Computed values

CoO6PbRu [P312, no. 149], at 8 GPa by HSEsol → largest spin moment on one atom 1.726 μB
AlSb, -1% (111) biaxial strain by PBEsol on HSE06 bands + SOC → electron mobility at 300 K (mean over directions) 306.3 cm²/(V s), electron mobility at 300 K (in the strained plane, on average) 261.4 cm²/(V s), electron mobility at 300 K (normal to the strained plane) 396.1 cm²/(V s), hole mobility at 300 K (mean over directions) 846.5 cm²/(V s), hole mobility at 300 K (in the strained plane, on average) 1110 cm²/(V s), hole mobility at 300 K (normal to the strained plane) 320.3 cm²/(V s); vs lab value: unstrained AlSb (ZnS type, F-43m): electron mobility 200 cm²/(V s); unstrained AlSb (zincblende, F-43m): hole mobility 0.04 m²/(V s) (298 K)
Te2Ti [Fd-3m, no. 227] by DFT-r2SCAN → formation energy -0.8 eV/atom; vs lab value: Te2Ti (P-3m1): formation enthalpy -50.9 kcal/mol
BaBrClH [Pm, no. 6], at 1 GPa by DFT-HSE06 → lowest optical phonon at the zone centre (negative if imaginary) 47.08 cm⁻¹
AsBaNa [P-6m2, no. 187] by DFT-r2SCAN → hole mass (harmonic mean over directions) 0.132 m_e
CsNO3 [R3m, no. 160] by MACE-MPA-0 (machine-learned potential) → elastic constant C44 4.38 GPa, Poisson's ratio (Hill average) 0.370, longitudinal speed of sound in a polycrystal 2.706 km/s, transverse speed of sound in a polycrystal 1.230 km/s, elastic Debye temperature 145.9 K
B3Al4P3As4 [R3m] by PET-OMAD-S (machine-learned potential) → elastic constant C44 46.00 GPa, Poisson's ratio (Hill average) 0.265, Vickers hardness (empirical estimate) 7.612 GPa, longitudinal speed of sound in a polycrystal 6.665 km/s, transverse speed of sound in a polycrystal 3.767 km/s, elastic Debye temperature 477.8 K
MoPt3 [R-3m, no. 166] by MACE-MPA-0 (machine-learned potential) → lowest optical phonon at the zone centre (negative if imaginary) 52.08 cm⁻¹
Cl3RbV [P6_3/mmc, no. 194] by PBE0 (remark: not the ground state) → calculated band gap 3.9 eV
AlGa2P2Sb [Cm, no. 8] by AM05 → mean electron effective mass 0.23 m_e
Mo4TaW3 [Pmmm, no. 47], -1.5% (100) biaxial strain by PET-OMat-S (machine-learned potential) → volume 16 Å³/atom
hexagonal CdS, +1% uniaxial deformation along [11-20] by PET-OMAD-S (machine-learned potential) → energy relative to the unstrained cell 0.374 meV/atom, uniaxial stress, positive in tension 0.479 GPa